Computed values

## decomposition SiF₃I* → SiF₂I* + F* over MnP-structured RhSi (011), Si termination, axes b < a < c
harmonic transition-state theory on r²SCAN+rVV10//rev-vdW-DF2 results
remark: the same calculation in rev-vdW-DF2 missed its lab check on barriers; further bonds break past the saddle
base-10 logarithm of the forward reaction rate constant in s⁻¹ at 200 °C: 5.1
base-10 logarithm of the forward reaction rate constant in s⁻¹ at 300 °C: 6.3
base-10 logarithm of the forward reaction rate constant in s⁻¹ at 400 °C: 7.2
log10 of the reverse reaction rate per site in s⁻¹ at unit coverages and 300 °C: -5.3
log10 of the reactive uptake coefficient per gas-surface collision at T = 300 °C: -5.7

## the reaction Al(iPr-amd)(CH3)2* → Al(CH3)2* + iPr-amd* on Al/Ni-terminated NiAl(110), iPr-amd: N,N'-diisopropylacetamidinate
harmonic transition-state theory on RPBE//rev-vdW-DF2 results
remark: the reactant is unbound in this method, so this means little
base-10 logarithm of the forward reaction rate constant in s⁻¹ at 200 °C: -0.6
base-10 logarithm of the forward reaction rate constant in s⁻¹ at 300 °C: 1.3
base-10 logarithm of the forward reaction rate constant in s⁻¹ at 400 °C: 2.7

## surface reaction CpH(ads) → Cp(ads) + H(ads) on CoAl(110) with Al/Co termination
harmonic transition-state theory on r²SCAN+rVV10//rev-vdW-DF2 results
remark: the same calculation in rev-vdW-DF2 missed its lab check on barriers; the slab's lower magnetic state isn't used
base-10 logarithm of the forward reaction rate constant in s⁻¹ at 200 °C: 5.1
base-10 logarithm of the forward reaction rate constant in s⁻¹ at 300 °C: 6.7
base-10 logarithm of the forward reaction rate constant in s⁻¹ at 400 °C: 7.8
log10 of the reverse reaction rate per site in s⁻¹ at unit coverages and 300 °C: 4.1
log10 of the reactive uptake coefficient per gas-surface collision at T = 300 °C: 0.0

## HCOOH* → HCOO* + H* on Mo(110) precovered with 5.3 Br/nm², supercell area of 1.12 nm²
harmonic transition-state theory on r²SCAN+rVV10//rev-vdW-DF2 results
remark: the same calculation in rev-vdW-DF2 missed its lab check on clean surfaces' barriers; the layer rearranges into a higher form than its reference, and a lower one may exist
base-10 logarithm of the forward reaction rate constant in s⁻¹ at 200 °C: 9.1
base-10 logarithm of the forward reaction rate constant in s⁻¹ at 300 °C: 10.0
base-10 logarithm of the forward reaction rate constant in s⁻¹ at 400 °C: 10.6
log10 of the reverse reaction rate per site in s⁻¹ at unit coverages and 300 °C: -0.8

## reaction Rh(MeCp)(chd)* → Rh(cyclo[C(CH2)CHCHCHCH])(chd)* + H* on Rh(111), chd: 1,3-cyclohexadiene
harmonic transition-state theory on r²SCAN+rVV10//rev-vdW-DF2 results
remark: the same calculation in rev-vdW-DF2 missed its lab check on barriers; the slab's lower magnetic state isn't used
base-10 logarithm of the forward reaction rate constant in s⁻¹ at 200 °C: 10.7
base-10 logarithm of the forward reaction rate constant in s⁻¹ at 300 °C: 11.1
base-10 logarithm of the forward reaction rate constant in s⁻¹ at 400 °C: 11.4
log10 of the reverse reaction rate per site in s⁻¹ at unit coverages and 300 °C: -10.4
log10 of the reactive uptake coefficient per gas-surface collision at T = 300 °C: 0.0

## reaction CCHCHC* → CHCHC* + C* on Mo/Si-terminated tetragonal MoSi2(110)
harmonic transition-state theory on rev-vdW-DF2 results
remark: this method missed its lab check on barriers; the surface itself rearranges; a much lower path may exist
base-10 logarithm of the forward reaction rate constant in s⁻¹ at 200 °C: -7.1
base-10 logarithm of the forward reaction rate constant in s⁻¹ at 300 °C: -3.5
base-10 logarithm of the forward reaction rate constant in s⁻¹ at 400 °C: -1.0
log10 of the reverse reaction rate per site in s⁻¹ at unit coverages and 300 °C: -4.1

## the reaction AlH(N(CH3)2)* → Al(N(CH3)2)* + H* on Al-terminated Al3Ti(110)
harmonic transition-state theory on RPBE//rev-vdW-DF2 results
base-10 logarithm of the forward reaction rate constant in s⁻¹ at 200 °C: 4.6
base-10 logarithm of the forward reaction rate constant in s⁻¹ at 300 °C: 6.0
base-10 logarithm of the forward reaction rate constant in s⁻¹ at 400 °C: 7.1
log10 of the reverse reaction rate per site in s⁻¹ at unit coverages and 300 °C: 11.2

## elementary step *C₆H₆ → *cyclo[CCHCHCHCHCH] + *H on the Ru(101̄1) facet
harmonic transition-state theory on rev-vdW-DF2 results
remark: this method missed its lab check on barriers
base-10 logarithm of the forward reaction rate constant in s⁻¹ at 200 °C: 8.3
base-10 logarithm of the forward reaction rate constant in s⁻¹ at 300 °C: 9.2
base-10 logarithm of the forward reaction rate constant in s⁻¹ at 400 °C: 9.8
log10 of the reverse reaction rate per site in s⁻¹ at unit coverages and 300 °C: 7.6
log10 of the reactive uptake coefficient per gas-surface collision at T = 300 °C: 0.0

## reaction Mo(NH2)* → Mo* + NH2* on Mo/N-terminated β-Mo2N(001)
harmonic transition-state theory on optB88-vdW//rev-vdW-DF2 results
remark: the same calculation in rev-vdW-DF2 missed its lab check on barriers
base-10 logarithm of the forward reaction rate constant in s⁻¹ at 200 °C: 5.0
base-10 logarithm of the forward reaction rate constant in s⁻¹ at 300 °C: 6.4
base-10 logarithm of the forward reaction rate constant in s⁻¹ at 400 °C: 7.3
log10 of the reverse reaction rate per site in s⁻¹ at unit coverages and 300 °C: 9.6

## dissociation of adsorbed SiI₃CH₃ into adsorbed CH₃ and SiI₃ on the Si-terminated (112) surface of tetragonal WSi₂
harmonic transition-state theory on RPBE//rev-vdW-DF2 results
remark: only an estimate, as no saddle converged; the reactant is unbound in this method, so this means little
base-10 logarithm of the forward reaction rate constant in s⁻¹ at 200 °C: -1.2
base-10 logarithm of the forward reaction rate constant in s⁻¹ at 300 °C: 1.4
base-10 logarithm of the forward reaction rate constant in s⁻¹ at 400 °C: 3.3

## *SiF₃ → *SiF₂ + *F over W(110)
harmonic transition-state theory on RPBE//rev-vdW-DF2 results
base-10 logarithm of the forward reaction rate constant in s⁻¹ at 200 °C: 6.6
base-10 logarithm of the forward reaction rate constant in s⁻¹ at 300 °C: 7.7
base-10 logarithm of the forward reaction rate constant in s⁻¹ at 400 °C: 8.5
log10 of the reverse reaction rate per site in s⁻¹ at unit coverages and 300 °C: 9.8

## reaction TiCl4* + Si* → TiCl3* + SiCl* on Si-terminated C54-TiSi2(111)
harmonic transition-state theory on optB88-vdW//rev-vdW-DF2 results
remark: the same calculation in rev-vdW-DF2 missed its lab check on barriers; the surface itself rearranges
common logarithm of the rate constant of the forward reaction in s⁻¹ per site, at 200 °C and unit coverages: 6.3
common logarithm of the rate constant of the forward reaction in s⁻¹ per site, at 300 °C and unit coverages: 7.4
common logarithm of the rate constant of the forward reaction in s⁻¹ per site, at 400 °C and unit coverages: 8.1

## HCN* → CH* + N* on the Si-terminated NiSi₂(111) surface
harmonic transition-state theory on rev-vdW-DF2 results
remark: this method missed its lab check on barriers; only an estimate, as no saddle converged
base-10 logarithm of the forward reaction rate constant in s⁻¹ at 200 °C: -9.1
base-10 logarithm of the forward reaction rate constant in s⁻¹ at 300 °C: -5.2
base-10 logarithm of the forward reaction rate constant in s⁻¹ at 400 °C: -2.5
log10 of the reverse reaction rate per site in s⁻¹ at unit coverages and 300 °C: 2.6
log10 of the reactive uptake coefficient per gas-surface collision at T = 300 °C: -15.1

## the reaction CH3N(CH3)CHCHN(CH3)CH3* + O* → CH3N(CH3)CHCN(CH3)CH3* + OH* on Co(0001)
harmonic transition-state theory on rev-vdW-DF2 results
remark: this method missed its lab check on barriers
common logarithm of the rate constant of the forward reaction in s⁻¹ per site, at 200 °C and unit coverages: 4.2
common logarithm of the rate constant of the forward reaction in s⁻¹ per site, at 300 °C and unit coverages: 5.8
common logarithm of the rate constant of the forward reaction in s⁻¹ per site, at 400 °C and unit coverages: 6.9
log10 of the reverse reaction rate per site in s⁻¹ at unit coverages and 300 °C: 5.1

## dissociation of adsorbed SiN into adsorbed N and Si on the Al-terminated γ-TiAl(110) surface
harmonic transition-state theory on rev-vdW-DF2 results
remark: this method missed its lab check on barriers
base-10 logarithm of the forward reaction rate constant in s⁻¹ at 200 °C: 9.8
base-10 logarithm of the forward reaction rate constant in s⁻¹ at 300 °C: 10.3
base-10 logarithm of the forward reaction rate constant in s⁻¹ at 400 °C: 10.7
log10 of the reverse reaction rate per site in s⁻¹ at unit coverages and 300 °C: 9.3

## the reaction CH2NC* → CHNC* + H* on Si-terminated IrSi(011) (axes b < a < c)
harmonic transition-state theory on r²SCAN+rVV10//rev-vdW-DF2 results
remark: the same calculation in rev-vdW-DF2 missed its lab check on barriers
base-10 logarithm of the forward reaction rate constant in s⁻¹ at 200 °C: 3.9
base-10 logarithm of the forward reaction rate constant in s⁻¹ at 300 °C: 5.5
base-10 logarithm of the forward reaction rate constant in s⁻¹ at 400 °C: 6.6
log10 of the reverse reaction rate per site in s⁻¹ at unit coverages and 300 °C: 8.6

## the reaction HCHO* → CH2* + O* on Ni/Si-terminated NiSi(010) (axes b < a < c)
harmonic transition-state theory on optB88-vdW//rev-vdW-DF2 results
remark: the same calculation in rev-vdW-DF2 missed its lab check on barriers
base-10 logarithm of the forward reaction rate constant in s⁻¹ at 200 °C: -0.2
base-10 logarithm of the forward reaction rate constant in s⁻¹ at 300 °C: 2.1
base-10 logarithm of the forward reaction rate constant in s⁻¹ at 400 °C: 3.7
log10 of the reverse reaction rate per site in s⁻¹ at unit coverages and 300 °C: -7.4
log10 of the reactive uptake coefficient per gas-surface collision at T = 300 °C: 0.0

## the reaction CH3C(CH2)CH2* → CH3C(CH)CH2* + H* on Al/Ir-terminated IrAl(110)
harmonic transition-state theory on rev-vdW-DF2 results
remark: this method missed its lab check on barriers
base-10 logarithm of the forward reaction rate constant in s⁻¹ at 200 °C: 7.1
base-10 logarithm of the forward reaction rate constant in s⁻¹ at 300 °C: 8.2
base-10 logarithm of the forward reaction rate constant in s⁻¹ at 400 °C: 9.0
log10 of the reverse reaction rate per site in s⁻¹ at unit coverages and 300 °C: 7.1

## the reaction SiH2Cl2* → SiHCl2* + H* on Si-terminated PtSi(011) (axes b < a < c)
harmonic transition-state theory on optB88-vdW//rev-vdW-DF2 results
remark: the same calculation in rev-vdW-DF2 missed its lab check on barriers
base-10 logarithm of the forward reaction rate constant in s⁻¹ at 200 °C: 8.5
base-10 logarithm of the forward reaction rate constant in s⁻¹ at 300 °C: 9.1
base-10 logarithm of the forward reaction rate constant in s⁻¹ at 400 °C: 9.5
log10 of the reverse reaction rate per site in s⁻¹ at unit coverages and 300 °C: -1.1
log10 of the reactive uptake coefficient per gas-surface collision at T = 300 °C: -2.9

## hydrogen transfer from adsorbed SiH₂OCH(CH₂N(CH₃)₂)(CH₃) to the Cu(111) surface leaving adsorbed SiHOCH(CH₂N(CH₃)₂)(CH₃)
harmonic transition-state theory on r²SCAN+rVV10//rev-vdW-DF2 results
remark: the same calculation in rev-vdW-DF2 missed its lab check on barriers
base-10 logarithm of the forward reaction rate constant in s⁻¹ at 200 °C: 11.8
base-10 logarithm of the forward reaction rate constant in s⁻¹ at 300 °C: 12.1
base-10 logarithm of the forward reaction rate constant in s⁻¹ at 400 °C: 12.3
log10 of the reverse reaction rate per site in s⁻¹ at unit coverages and 300 °C: 11.0

## SiHN(CH₃)₂* → SiN(CH₃)₂* + H* on the Si-terminated TaSi₂(101̄2) surface
harmonic transition-state theory on rev-vdW-DF2 results
remark: this method missed its lab check on barriers
base-10 logarithm of the forward reaction rate constant in s⁻¹ at 200 °C: 12.7
base-10 logarithm of the forward reaction rate constant in s⁻¹ at 300 °C: 13.0
base-10 logarithm of the forward reaction rate constant in s⁻¹ at 400 °C: 13.1
log10 of the reverse reaction rate per site in s⁻¹ at unit coverages and 300 °C: 10.7

## the reaction SiH2CH3* → CH3* + SiH2* on Co/Si-terminated CoSi2(110)
harmonic transition-state theory on r²SCAN+rVV10//rev-vdW-DF2 results
remark: the same calculation in rev-vdW-DF2 missed its lab check on barriers
base-10 logarithm of the forward reaction rate constant in s⁻¹ at 200 °C: 0.5
base-10 logarithm of the forward reaction rate constant in s⁻¹ at 300 °C: 2.6
base-10 logarithm of the forward reaction rate constant in s⁻¹ at 400 °C: 4.1
log10 of the reverse reaction rate per site in s⁻¹ at unit coverages and 300 °C: 4.7

## AlClF* → AlF* + Cl* on Al/Rh-terminated RhAl(110)
harmonic transition-state theory on RPBE//rev-vdW-DF2 results
base-10 logarithm of the forward reaction rate constant in s⁻¹ at 200 °C: 9.3
base-10 logarithm of the forward reaction rate constant in s⁻¹ at 300 °C: 10.0
base-10 logarithm of the forward reaction rate constant in s⁻¹ at 400 °C: 10.4
log10 of the reverse reaction rate per site in s⁻¹ at unit coverages and 300 °C: 11.3

## the reaction SiHBr* → SiBr* + H* on Si-terminated NbSi2(10-12)
harmonic transition-state theory on optB88-vdW//rev-vdW-DF2 results
remark: the same calculation in rev-vdW-DF2 missed its lab check on barriers
base-10 logarithm of the forward reaction rate constant in s⁻¹ at 200 °C: 13.0
base-10 logarithm of the forward reaction rate constant in s⁻¹ at 300 °C: 13.0
base-10 logarithm of the forward reaction rate constant in s⁻¹ at 400 °C: 13.1
log10 of the reverse reaction rate per site in s⁻¹ at unit coverages and 300 °C: 9.2